Computed values

1. MoWS₄ (P6̄m2, hexagonal), Mo-site Fe (FeMo), 1 in 4: LDA net spin moment of the cell 2 μB, largest spin moment on one atom 1.638 μB
2. ZrO2 (P42/nmc), Nb substituting for Zr, 1 in 8: r2SCAN net spin moment of the cell 1 μB, largest spin moment on one atom 0.761 μB
3. Ti₃LiS₆ (P3̄m1, trigonal), Ti-site vanadium (site 1 of 2), 1 in 12: HSE06 net spin moment of the cell 2.965 μB, largest spin moment on one atom 1.996 μB
4. GeSiO₄ (C222₁, orthorhombic), Ge-site Bi (BiGe), 1 in 4: LDA net spin moment of the cell 1 μB, largest spin moment on one atom 0.216 μB
5. tetragonal TiBaO₃, neutral Ti vacancy (VTi), 40-atom cell: PBEsol net spin moment of the cell 3.999 μB, largest spin moment on one atom 0.472 μB
6. Nb₂MgO₆ (P4̄2₁m, tetragonal), Nb-site Ir (IrNb) (site 1 of 2), 1 in 8: optB86b-vdW net spin moment of the cell 2.001 μB, largest spin moment on one atom 1.004 μB
7. Zn₄Mg₂S₃Te₃ (P3m1, trigonal), S-site Sb (SbS) (site 2 of 3), 1 in 9: PBEsol (remark: doubtful: the moment doesn't fit the electron count, so bands are partly filled on this k-mesh) net spin moment of the cell 0.504 μB, largest spin moment on one atom 0.077 μB
8. BiTe (P-3m1), P substituting for Te (site 2 of 3), 1 in 18: LDA (remark: doubtful) net spin moment of the cell 0.235 μB, largest spin moment on one atom 0.025 μB
9. CuAu-type GaInP₂, neutral P vacancy (VP), 32-atom cell: PBE+D3 (remark: doubtful: the moment doesn't fit the electron count, so bands are partly filled on this k-mesh) net spin moment of the cell 0.584 μB, largest spin moment on one atom 0.049 μB
10. AlIn₂ScO₆ (R3, rhombohedral), Al-site Zn (ZnAl), 1 in 4: PBE net spin moment of the cell 0.999 μB, largest spin moment on one atom 0.097 μB
11. AlInO₃ (R32, rhombohedral), In-site Pb (PbIn), 1 in 8: PBEsol net spin moment of the cell 0.924 μB, largest spin moment on one atom 0.219 μB
12. AlGaN₂ (R3̄m, rhombohedral), N-site C (CN), 7.14% C: PBE net spin moment of the cell 0.938 μB, largest spin moment on one atom 0.139 μB
13. NbTaNa₂O₆ (R3, rhombohedral), Ta-site Zr (ZrTa), 1 in 4: r2SCAN net spin moment of the cell 1 μB, largest spin moment on one atom 0.106 μB
14. Al₅GaP₆ (Cm, monoclinic), neutral P vacancy (VP) (site 5 of 6), 36-atom cell: LDA (remark: doubtful) net spin moment of the cell 0.001 μB, largest spin moment on one atom 0.000 μB
15. ReNCl₄ (I4, tetragonal), neutral Cl vacancy (VCl), 24-atom cell: rev-vdW-DF2 (remark: doubtful: the moment doesn't fit the electron count, so bands are partly filled on this k-mesh) net spin moment of the cell 0.777 μB, largest spin moment on one atom 0.264 μB
16. zincblende SiC, Si-site Sb (SbSi), 1 in 27: PBEsol (remark: doubtful) net spin moment of the cell 0.121 μB, largest spin moment on one atom 0.002 μB
17. Ga₃InSe₄ (P3m1, trigonal), Se-site Bi (BiSe) (site 3 of 4), 1 in 16: r²SCAN+D3(BJ) (remark: doubtful: the moment doesn't fit the electron count, so bands are partly filled on this k-mesh) net spin moment of the cell 0.778 μB, largest spin moment on one atom 0.120 μB
18. BiMnSbTe₄, Sb-site Sn (SnSb) in a sheet, 1 in 4: PBE net spin moment of the cell 19 μB, largest spin moment on one atom 4.389 μB
19. GaInS₂ (P6₃mc, hexagonal), In-site Zn (ZnIn), 1 in 8: LDA (remark: doubtful) net spin moment of the cell 0.005 μB, largest spin moment on one atom 0.001 μB
20. MgGeN₂ (P3m1, trigonal), Ge-site Ga (GaGe), under -0.5% of biaxial strain in the (0001) plane (on the ordered crystal's own axes), 1 in 9: LDA (remark: doubtful: the moment doesn't fit the electron count, so bands are partly filled on this k-mesh) net spin moment of the cell 0.779 μB, largest spin moment on one atom 0.279 μB
21. ScCuSTe (Pmm2), Zr substituting for Sc, 1 in 8: LDA (remark: doubtful) net spin moment of the cell 0.000 μB, largest spin moment on one atom 0.000 μB
22. Ga₄As₃P (P4̄3m, cubic), neutral antisite Ga on the P sublattice (GaP), 32-atom cell: PW91 (remark: doubtful: the moment doesn't fit the electron count, so bands are partly filled on this k-mesh) net spin moment of the cell 0.889 μB, largest spin moment on one atom 0.089 μB
23. CuRbO (I4/mmm, tetragonal), O-site N (NO), 8.33% N: PBE+U+D3(BJ) net spin moment of the cell 1 μB, largest spin moment on one atom 0.513 μB
24. chalcopyrite MgSiN₂, Mg-site Sb (SbMg), 1 in 10: r2SCAN net spin moment of the cell 1 μB, largest spin moment on one atom 0.262 μB